DFT-PBEsol gives a 5-atom Mn cluster on monolayer MoS2 (lowest form found, unreacted with the surface) (remark: the same calculation in r2SCAN+rVV10 missed its lab check) a binding energy per atom against isolated adatoms (positive if bound) of 0.93 eV.
PBEsol ΔSCF on r2SCAN geometries predicts that Os replacing Mg in rocksalt MgO (charge 0, atom: Mg with 6 O at 2.10 to 2.11 Å, 3.0 Å from the defect) (remark: such values missed their lab check, which had only other elements; the frozen core may make Mg's shifts 10 to 20% too large) has a core-level Mg 2p binding-energy shift (relative to the perfect crystal) of 0.02 eV.
r2SCAN+rVV10 gives the band of the antisymmetric B-H stretch of BH2 bonded to Ge and Si (one mode per cell) at the reacting site after the step BH3(g) + H* → BH2* + H2(g) (at a surface Ge atom next to Si) on H-covered Si(001)-2×1 (2.4 nm² cell) (remark: not checked against measurements; the product may have lower forms) an infrared intensity (per cell, field normal to the surface) of 6.4 km/mol.
RPBE//rev-vdW-DF2 predicts that Si2H6* → 2 SiH3* on acac-precovered Ru(0001) (1.9 acac/nm²) (1.59 nm² cell, acac: acetylacetonate) (remark: the barrier may be too high, as the path starts above the reactants' lowest state; an earlier saddle may be higher) has an energy of the transition state relative to the gas-phase reactant of -2.40 eV.
DD-r2SCAN predicts that a W interstitial defect in baddeleyite-type HfO2 (net magnetization 1 μB (q = -3), 0 μB (q = -4)) (remark: one charge is never the lowest (negative U); such values missed their lab check) has a vertical photoionization energy (electron release from charge -4) of 1.55 eV.
r2SCAN-D4/SMD//B3LYP-D4 with no outer waters predicts that the aqueous conversion of [Fe(H3SiO4)(OH)(H2O)4] (octahedral, quintet, ligand bound by 1 O, protonated at O ×3) to [Fe(H3SiO4)(OH)(H2O)2] (tetrahedral, quintet, ligand bound by 1 O, protonated at O ×3) (balanced by liquid water; ligand, in any protonation state: silicate) (remark: not checked against measurements) has a standard Gibbs energy change at 25 °C of -4.0 kJ/mol.
optB88-vdW//rev-vdW-DF2 predicts that the elementary step HCOOH(ad) → COOH(ad) + H(ad) on acac-modified Rh(211) (ligand density 1.7 nm⁻²) (1.78 nm² cell, acac: acetylacetonate) (remark: the same calculation in rev-vdW-DF2 missed its lab check on clean surfaces' barriers; no saddle, as the path falls straight to the products) has an energy of the proposed path's top above the adsorbed reactant of 0.30 eV and an energy of the proposed path's top above the separately adsorbed products of 1.16 eV.
DD-PBE0 predicts that H_i defect in amorphous In-Ge oxide, cation ratio In:Ge = 5:1 (structure 3, 155 atoms per cell, EF = EC, μ = ½E(H2)) (remark: a learned potential made the glass; not checked against measurements) has a formation energy at the most stable site (charge +1) of -0.90 eV, a formation energy at the most stable site (charge -1, counting only the hydride at -1) of 0.66 eV and a formation energy at the most stable site (charge -1, as a hydroxyl beside two trapped electrons) of -0.16 eV.
DFT-r2SCAN predicts that a Zn atom (bonded to 3 O; to 4 O without the defect; 2.35 Å from the defect) at an O vacancy (charge +2; the missing O was bonded to 1 In and 3 Zn; nearest metals Zn at 2.3 Å, Zn at 2.3 Å, Zn at 2.5 Å, In at 2.5 Å and Zn at 3.1 Å) in amorphous ternary oxide containing indium and zinc in a mole ratio of 1 to 3 (remark: such values missed their lab check; a learned potential made the glass; includes a lasting rearrangement of the glass) has a quadrupole coupling C_Q of ⁶⁷Zn of 49.8 MHz and a field-gradient asymmetry η of 0.17.
CCSD(T)//ωB97X-D3(BJ) predicts that the gas-phase dissociation Ir(acac) → Ir + acac (acac: acetylacetonato) (remark: not checked against measurements; some of this molecule's thresholds have a large triples correction; includes a large, rough spin-orbit shift) has a bond dissociation energy at 0 K of 3.30 eV.
DD-PBE0 on HSE06 geometries gives Ir on Sn's site in rutile SnO2 [P42/mnm] (charge +1, spin 1, about D2h symmetry, nucleus: O with 1 Ir at 1.94 Å and 2 Sn at 2.15 Å, 1.94 Å from the atom with the most spin, mean of 2 alike) an isotropic ¹⁷O hyperfine coupling a of -4.89 MHz, an axial ¹⁷O hyperfine coupling b (A∥ = a + 2b) of -8.42 MHz, a quadrupole coupling eQVzz/h of ¹⁷O of 5.97 MHz and a net spin on the atom (in its Voronoi cell) of 0.151 electrons.
TASK on r2SCAN geometries gives 0.781 at.% Mn-substituted Si (Fd-3m, impurity density 3.9×10²⁰ cm⁻³) (periodic neutral impurities, r2SCAN lattice of the undoped host, spin-orbit coupling neglected) (remark: not checked against measurements; its carriers are neither clearly free nor bound; the valence band edge is ill-defined) a calculated mean energy of the second-lowest majority-spin impurity band in the gap (above the valence band edge) of 0.42 eV, a calculated bottom of the second-lowest majority-spin impurity band in the gap (above the valence band edge) of 0.23 eV, a calculated top of the second-lowest majority-spin impurity band in the gap (above the valence band edge) of 0.61 eV, a filling of the second-lowest majority-spin impurity band in the gap of 4 %, a share on Mn of the second-lowest majority-spin impurity band in the gap of 24 % and a share on Mn's neighbors of the second-lowest majority-spin impurity band in the gap of 26 %.
G0W0@ωB97X-D3(BJ)//ωB97X-D3(BJ) gives gaseous HfCpCl3 (name: trichloro(cyclopentadienyl)hafnium) (remark: not checked against measurements) a binding energy of occupied level 1 (counted from the highest, with levels of like energy grouped) of 10.0 eV, a binding energy of occupied level 2 (counted from the highest, with levels of like energy grouped) of 11.3 eV, a binding energy of occupied level 3 (counted from the highest, with levels of like energy grouped) of 11.7 eV, a binding energy of occupied level 4 (counted from the highest, with levels of like energy grouped) of 12.2 eV, a binding energy of occupied level 5 (counted from the highest, with levels of like energy grouped) of 12.7 eV and a binding energy of occupied level 6 (counted from the highest, with levels of like energy grouped) of 14.2 eV.
DFT-r2SCAN gives an O atom (bonded to 1 In, 1 Ga and 1 Zn; 3.71 Å from the defect) at interstitial H (charge -1; as a hydroxyl; nearest metals Ga at 2.5 Å, Zn at 2.6 Å, Zn at 2.6 Å, Zn at 2.9 Å and Ga at 2.9 Å) in amorphous mixed oxide of indium, gallium and zinc in the atomic proportions 1:1:4 (remark: not checked against measurements; a learned potential made the glass; it may ionize in a larger cell; metals trap two of the electrons, and in HSE06 such forms are almost never as stable as charge +1; without the cell's charged background, about 0.2 eV higher per unit of positive charge; with the core hole its sign may differ) an initial-state O 1s binding-energy shift (relative to its element's mean in the defect-free film) of -0.30 eV and an initial-state O 1s binding-energy shift (relative to the same atom without the defect) of -0.02 eV.
HSE06 on r2SCAN geometries predicts that a Zn atom (bonded to 4 O; 3.56 Å from the defect) at an O vacancy holding one H (charge +1; as H on metal; the missing O was bonded to 2 In and 2 Zn; nearest metals Zn at 2.0 Å, In at 2.3 Å, In at 2.3 Å, Zn at 3.0 Å and Zn at 3.1 Å) in amorphous mixed oxide of indium, gallium and zinc in the atomic proportions 2:1:3 (remark: such values missed their lab check; a learned potential made the glass) has a quadrupole coupling C_Q of ⁶⁷Zn of -26.4 MHz.
rev-vdW-DF2 predicts that the bilayer with PtSe2 below and ZrSSe above, AbC BaC stacking, ZrSSe layered Se-Zr-S from the bottom (anion positions in capital letters, lowest plane first, strained to remove the lattice mismatch) (remark: not checked against measurements) has a valence band maximum relative to the vacuum above of -5.741 eV and a conduction band minimum relative to the vacuum above of -5.357 eV.
r2SCAN with HSE06 band edges predicts that Sc replacing Ga in cubic GaAl3P4 [P-43m, cubic] (ordered alloy, under the most favorable growth conditions for the defect, Δμ_Sc = -3.39 eV and Δμ_Ga = -1.05 eV relative to the elemental phases) (remark: not checked against measurements) has a formation energy with Fermi level at valence band top (charge 0) of 1.61 eV and a formation energy with Fermi level in mid gap of 1.61 eV.
DFT-r2SCAN gives a Zn atom (bonded to 4 O; 3.68 Å from the defect) at an O vacancy (charge +2; the missing O was bonded to 2 In and 2 Zn; nearest metals Zn at 1.9 Å, In at 1.9 Å, Zn at 2.0 Å, In at 2.5 Å and Zn at 3.0 Å) in amorphous ternary oxide containing indium and zinc in a mole ratio of 1 to 2 (remark: such values missed their lab check; a learned potential made the glass) a quadrupole coupling C_Q of ⁶⁷Zn of -12.0 MHz and a field-gradient asymmetry η of 0.80.
DFT-HSE06 predicts that an O atom (bonded to 1 H at 0.96 Å and 2 Hf at 2.11 to 2.19 Å; bonded to the added H; 2.3 Å into the amorphous HfO2 from the interface) at an O vacancy with added 2 H (charge +2; 1.4 Å into the amorphous HfO2 from the interface) in a stack of (001)Si/HfO2 structure (remark: one small model of the interface; the passivant doesn't stay bonded at the defect) has an intrinsic-atomic-orbital (IAO) charge of O (ground state) of -0.75 e.
HSE06 at r2SCAN's lattice gives Ti replacing In adjacent to interstitial O in c-In2O3 (charge state -1, C1 symmetry) a bond length O-Ti (at the defect) of 1.764 Å.
HISS gives Co on La's site in hexagonal La2O3 [P-3m1] (net spin 6 μB at charge +2 and 5 μB at charge +1) (remark: the same atoms are lower as another defect; the spin is unsure; a lower electronic state was found; the host also self-traps holes; such values missed their lab check) a vertical photoionization energy (hole release from charge +2) of 2.42 eV.
HSE06-D3(BJ)//r2SCAN+rVV10 predicts that the etch step H2O2(g) → H2O (near the surface, with no covalent bond to it) + O (on a further C and a further H), with the surface's C-H parted (the first reaction of H2O2 near the C-C dimer bond of (*C)2(*CH)CH) on H-terminated diamond(100)-(2×1) with one H per dimer atom (surface unit cell of 1.01 nm²) (remark: not checked against measurements) has an adsorption energy before reaction (negative if bound) of -0.16 eV and a reaction energy (from the separated reactants to the product) of -3.13 eV.
DFT-r2SCAN predicts that an O atom (bonded to 2 In and 2 Ga; to 1 In and 2 Ga without the defect; 3.08 Å from the defect) at an O vacancy (charge +2; the missing O was bonded to 3 In; nearest metals In at 2.7 Å, In at 2.7 Å, Ga at 2.8 Å, In at 2.9 Å and In at 3.2 Å) in amorphous ternary oxide containing indium and gallium in a mole ratio of 1 to 1 (remark: such values missed their lab check; a learned potential made the glass) has a quadrupole coupling C_Q of ¹⁷O of 3.83 MHz and a field-gradient asymmetry η of 0.40.
RPBE//r2SCAN+rVV10 gives the reaction OH(surface) + HCl(g) → Cl(surface) + H2O(g) on rearranged OH-terminated amorphous Al2O3 with 3.6 OH/nm² replaced by Cl (surface unit cell of 1.11 nm²) (remark: not checked against measurements; a rebuilt layer, which a real surface needn't reach; one patch of a glass that a learned potential made) a mean reaction energy (from zero up to this coverage) of -0.16 eV and a mean reaction energy (from 1.8 per nm² up to this coverage) of -0.29 eV.